First-principles data

DFT (r2SCAN) run on 4H-carborundum (P6₃mc), Ti interstitial migration, path: the lowest for long-range travel within one plane, charge +2 (remark: the supercell may bias an open shell's anisotropy; not checked against measurements) finished: strain derivative of the migration barrier for biaxial strain in the (001) plane (tensile positive) = 113 meV/%, smallest signed change in migration barrier per unit tensile strain over all orientations, uniaxial stress along [100] = 10 meV/%, maximum strain derivative of the migration barrier over orientations, uniaxial stress along [100] (tensile strain positive) = 94 meV/%
rev-vdW-DF2 run on one tin atom incorporated on the aluminum sublattice of IrAl at 2.2 Å below the Al/Ir-terminated (110) face finished: height of Sn relative to the top atomic plane of the clean surface = -2.16 Å, off-site displacement of Sn = 0.08 Å, closest tin–iridium contact distance = 2.59 Å, closest tin–aluminum contact distance = 3.01 Å, Bader net atomic charge Q(Sn) = 0.95 e, greatest distance moved by a host atom = 0.16 Å
ωB97M-V//ωB97X-D3(BJ) run on the gas-phase dissociation HfOBr⁺ → HfBr + O⁺ (remark: not checked against measurements) finished: fragmentation energy at 0 K = 13.58 eV
r2SCAN+rVV10 run on a free-standing (010) film of 6 cation layers cut from antipolar orthorhombic (Pbca) ZrO2, indexed on a 10.1 × 5.3 × 5.1 Å cell, bare (remark: not checked against measurements; the k-mesh can miss a band edge) finished: average ionization potential of the two surfaces = 8.16 eV, electron affinity χ (two-surface average) = 4.54 eV, computed bandgap energy (counting any surface states) = 3.6 eV
PBEsol + Boltzmann transport with electron-phonon scattering run on Li₂CdSn intermetallic (Fm3̄m) (remark: the same calculation in r2SCAN missed its lab check; the lattice has imaginary phonons at 295 K in one or more functionals) finished: phonon-limited electrical resistivity at 295 K = 18.2 μΩ-cm, λ_mfp at 295 K, from ρλ/ρ_e-ph = 6.39 nm
r2SCAN + Boltzmann transport with a constant relaxation time run on CrB-type calcium monosilicide, r2SCAN cell and atomic positions, with b > a > c (remark: this method missed its lab check on Hall coefficients for a constant mean free path; the mean Hall coefficient's sign depends on the scattering that is assumed; so anisotropic that a polycrystal's value can lie far from the mean) finished: ordinary R_H (B ∥ a, B → 0, 295 K) = -6.98 ×10⁻¹⁰ m³/C, ordinary Hall coefficient for B ∥ b and ω_cτ ≪ 1 at 295 K (R_H < 0 for electrons) = 16.5 ×10⁻¹⁰ m³/C, 295 K low-field ordinary Hall coefficient (B along c, electrons negative, holes positive) = 6.20 ×10⁻¹⁰ m³/C, orientation-averaged normal Hall coefficient at 295 K (low field, negative for n-type conduction) = 5.23 ×10⁻¹⁰ m³/C
r2SCAN+rVV10 run on amorphous SiO₂ with 4.1 OH/nm², reaction O-H* + Ru(EtCp)(dmpd) → O-Ru(EtCp)* + Hdmpd (Ru(EtCp)(dmpd) = (2,4-dimethylpentadienyl)(ethylcyclopentadienyl)ruthenium) at a full inhibitor layer of (dimethylamino)trimethylsilane (bound by SiMe3(NMe2) + H* → SiC3H9* + C2H7N; 2.8 per nm²), less one molecule per cell,, A = 1.45 nm² per cell (remark: not checked against measurements; one patch of a glass that a learned potential made; the slab has a lower form; the top may be a constrained point on the way into the layer) finished: E_TS − E(separated reactants) = 0.99 eV, increase in TS energy caused by the inhibitor, relative to the uninhibited surface, each at its best site = 1.55 eV
rev-vdW-DF2//r2SCAN+rVV10 run on bare ruthenium(0001), RuO4 adsorbed on a full inhibitor layer of butanethiol (bound by BuSH → C4H9S* + ½ H2; 5.7 per nm²), A = 1.57 nm² per cell (remark: not checked against measurements; it binds more strongly between the inhibitors; the adsorbed precursor is ionized, so this holds only at about one per cell) finished: adsorption energy for molecular (undissociated) adsorption, negative if favorable = -0.99 eV